Formula, Symmetry, Case, Method, Volume per atom [Å3/atom]
VCu3, Pm-3m, -, rVV10, 13
W3VSi2C6, P3m1, under an applied pressure of 10 GPa, DFT (r2SCAN), 11
In5GaP5As, P3m1, +1% biaxial strain in the (11-20) plane, GFN1-xTB (tight binding), 26
Sc2Si, P63/mmc, -, r2SCAN-L, 19